## WZr₄Si₅ (R-3m)
r2SCAN+SOC results
remark: doubtful
density of states within about 0.2 eV of the Fermi energy: 0.282 states/eV per atom

## copper(I) arsenide (Cu₃As) (Pm-3m)
SCAN results
density of states within about 0.2 eV of the Fermi energy: 0.271 states/eV per atom

## A15 IrTi₃ (Pm-3n), (111) biaxial strain, ε = -3%
LAK results
density of states within about 0.2 eV of the Fermi energy: 1.117 states/eV per atom
elastic strain energy: 11.68 meV/atom
average in-plane normal stress (+ tensile, − compressive): -6.735 GPa

## MnP-type PdSi (Pnma), +1.6% biaxial strain in the (010) plane
r2SCAN results
density of states within about 0.2 eV of the Fermi energy: 0.252 states/eV per atom